Calculated properties

TlScS2 (thallium scandium sulfide) [P63/mmc]
functional: HSE
calculated Eg^dir: 2.558 eV

face-centered cubic Cu
functional: LDA
density of states N(E) averaged over approximately EF ± 0.2 eV: 0.288 states/eV per atom
average electron speed at the Fermi level: 11.17 10⁵ m/s
GH: 63.11 GPa
aggregate Young's modulus Y (VRH): 170.2 GPa
single-crystal elastic constant C11: 230.1 GPa
single-crystal elastic constant C12: 165.3 GPa
experimental value: shear modulus 48.3 GPa (fcc), Young's modulus 120 GPa (fcc), C11 170 GPa (fcc), C12 121 GPa (single crystal, 300 K)